DFT results

| crystal | method | remark | log10 of the reaction probability per collision (100 °C, high-pressure limit) | log10 of the reaction probability per collision (200 °C, high-pressure limit) | log10 of the reaction probability per collision (300 °C, high-pressure limit) | log10 of the reaction probability per collision (400 °C, high-pressure limit) |
|---|---|---|---|---|---|---|
| the gas-phase ligand exchange BH2Br + SiH4 → BH3 + SiH3Br | transition-state theory with Eckart tunneling on ωB97M-V//ωB97X-D3(BJ) | not checked against measurements | -10.8 | -9.3 | -8.3 | -7.5 |